{"compound": "Hf4RhAl", "space_group": "I422", "method": "r2SCAN", "absorptive part of the interband relative permittivity at 3 eV": 14, "absorptive part of the interband relative permittivity at 5 eV": 7.5}
{"compound": "La3RuTl", "space_group": "P63/m", "method": "r2SCAN", "La 5d projected DOS at the Fermi level (states/eV per La atom)": 0.37, "La 4f projected DOS at the Fermi level (states/eV per La atom)": 0.038, "Ru 4d projected DOS at the Fermi level (states/eV per Ru atom)": 0.12, "Tl 6s projected DOS at the Fermi level (states/eV per Tl atom)": 0.005, "Tl 6p projected DOS at the Fermi level (states/eV per Tl atom)": 0.36}
{"compound": "intermetallic YAgAu2Zn2", "space_group": "P-3m1", "method": "r2SCAN", "3d orbital population per Zn atom (occupied states)": 10, "DOS-weighted average of E − EF over occupied Zn 3d states [eV]": -7.60}
{"compound": "intermetallic Ru5Al4Sn", "space_group": "P4/mmm", "method": "r2SCAN", "remark": "metallic, and in good metals electrons carry most of the heat", "B/G ratio": 1.91, "P-wave velocity VP [km/s]": 6.51, "shear-wave speed cs [km/s]": 3.61, "average sound speed v_avg [km/s]": 4.02, "TD [K]": 499, "minimum phonon thermal conductivity [W/mK]": 1.3}
{"compound": "intermetallic V4FeRh", "space_group": "P4/mmm", "method": "r2SCAN", "iron site moment [μB]": 2.35}
{"compound": "Ca2NAt", "space_group": "R-3m", "method": "r2SCAN", "cell volume per atom [Å³/atom]": 23.9}
{"compound": "KAgFeBr5 (potassium silver iron bromide)", "space_group": "C2/c", "method": "r2SCAN+U+rVV10", "density-of-states mass of conduction electrons [m_e]": 10, "electron effective density of states (Nc) at 300 K [cm^-3]": 8.1e+20, "energy offset of the next same-spin conduction band [eV]": 0.00, "hole effective mass mh* [m_e]": 2.6, "density-of-states mass md* for holes [m_e]": 5.1, "Nv at 300 K [cm^-3]": 2.9e+20}
{"compound": "intermetallic FeRh2Cu2", "space_group": "R-3m", "method": "r2SCAN", "E_f [eV atom⁻¹]": -0.01}
{"compound": "Y2Ir4ZnGe3 (yttrium iridium zinc germanide)", "space_group": "P-4m2", "method": "r2SCAN", "E_f [eV atom⁻¹]": -0.80}
{"compound": "NiCo5O12 (nickel cobalt oxide)", "space_group": "P-1", "method": "r2SCAN+U+rVV10", "calculated band gap [eV]": 1.33}
{"compound": "intermetallic ScMgIrCu", "space_group": "F-43m", "method": "r2SCAN", "absorptive part of the interband relative permittivity at 0.5 eV": 53, "absorptive part of the interband relative permittivity at 0.75 eV": 44, "absorptive part of the interband relative permittivity at 1 eV": 38, "absorptive part of the interband relative permittivity at 1.25 eV": 25, "absorptive part of the interband relative permittivity at 1.5 eV": 17, "absorptive part of the interband relative permittivity at 2 eV": 9.5}
{"compound": "RhIrP6 (rhodium iridium phosphide)", "space_group": "C2/m", "method": "r2SCAN", "average volume of rhodium atoms by Bader partitioning [Å3]": 15.7, "average volume of iridium atoms by Bader partitioning [Å3]": 17.6, "average volume of phosphorus atoms by Bader partitioning [Å3]": 16.0}
{"compound": "Zr2AgZn", "space_group": "P4/mmm", "method": "r2SCAN", "4d orbital population per Zr atom (occupied states)": 3.4, "DOS-weighted average of E − EF over occupied Zr 4d states [eV]": -1.50, "4d orbital population per Ag atom (occupied states)": 9.7, "DOS-weighted average of E − EF over occupied Ag 4d states [eV]": -5.20, "3d orbital population per Zn atom (occupied states)": 9.9, "DOS-weighted average of E − EF over occupied Zn 3d states [eV]": -7.03}
{"compound": "intermetallic Ti2FePt", "space_group": "P4/mmm", "method": "r2SCAN", "E_f [eV atom⁻¹]": -0.60}
{"compound": "Ca2Ni3GaGe4 (calcium nickel gallium germanide)", "space_group": "P-4m2", "method": "r2SCAN", "volume-specific absorption cross-section σ_abs/V of a small sphere in H₂O (400–700 nm) [μm²/μm³]": 21, "volume-specific absorption cross-section σ_abs/V of a small sphere in H₂O (700–1350 nm) [μm²/μm³]": 7.3}
{"compound": "intermetallic LaScMg2Ag4", "space_group": "R-3m", "method": "r2SCAN", "unscreened Drude ħω_p [eV]": 4.22, "lowest unscreened intraband plasma energy over electric-field directions [eV]": 3.66, "lowest bulk plasmon energy [eV]": 10.44, "localised surface plasmon Q factor (−ε1/ε2) for 633 nm light": 0.39, "solar absorptance of an opaque sample [%]": 37, "visible light transmittance of a 10 nm film [%]": 34}